With r²SCAN+rVV10//rev-vdW-DF2, we obtain for the dissociation of adsorbed CH3CH2I into C2H5* and I* on Ru(0001) bearing 2.9 trimethylenemethane per nm² (1.02 nm² cell, tmm: trimethylenemethane) (remark: the same calculation in rev-vdW-DF2 missed its lab check on clean surfaces' barriers; it binds differently on the clean surface) an energy of the transition state less that on the clean surface, both relative to the gas of 1.80 eV.